crystal  functional  remark  result
Cr(110) [Im-3m] on top of CoSi2(110) [Fm-3m]  r2SCAN+rVV10  -  work of separation 4.10 J/m²; shortest distance across 2.45 Å; contact potential -0.545 eV
ZrSiS(001) [P4/nmm] on top of TlInTe2(100) [I4/mcm], lattice match 2  r2SCAN+rVV10  this method failed a lab check: work of separation  work of separation 0.266 J/m²